DFT results

clean Ta(110), surface Ta atom (bonded to 10 Ta, and to Cl of the adsorbate; 0.1 Å above the adsorbate-free surface's top heavy atom; one of 4 alike) beside reacted SiHCl3 (split into ClSi (on Ta), H (on Ta) and 2 × Cl (on Ta)), θ = 0.81 nm⁻² by r²SCAN ΔSCF on r²SCAN+rVV10 geometries (remark: its lab check passed, but had no case like this; other products may be lower) -> BE(Ta 4f7/2) relative to the Fermi edge with single-line experimental calibration 22.05 eV, Ta 4f7/2 relative binding energy (substrate line set to zero) 0.48 eV, ΔBE_initial(Ta 4f7/2) vs. substrate peak 0.57 eV, final-state (screening) contribution to the Ta 4f7/2 binding energy shift from the substrate line -0.09 eV
bare, distorted (100) surface of cubic TaN, surface Ta atom (bonded to 5 N, and to C of the adsorbate; 0.6 Å below the adsorbate-free surface's top heavy atom) beside intact adsorbed CF3COOH, θ = 0.65 nm⁻² by PBEsol ΔSCF on r²SCAN+rVV10 geometries (remark: its lab check passed, but had no case like this; the thin slab distorts; the surface is metastable, as it has a lower form; the slab is probably too thin, so it may be 0.4 eV off; its calibration, in a metal, may not carry over) -> BE(Ta 4f7/2) relative to the Fermi edge with single-line experimental calibration 23.37 eV